DFT results

compound  system  theory  remark  Hirshfeld moment of Hf [μB]  net spin moment [μB]
one Hf atom on substrate-free monolayer 1H-MoTe2 with one vacant Mo site  at its landing site  r²SCAN+rVV10  the spin state depends on the k-mesh  0.00  0.0